compound; symmetry; method; remark; result
BaSrTi2O6; Pmm2; rigid-ion Morse (force field); doubtful; atomic volume 12.4 Å^3/atom
orthorhombic ordered Si0.5Sn0.5; No. 51; LDA; doubtful; lowest ω_opt(Γ) (< 0 if imaginary) -34.01 cm-1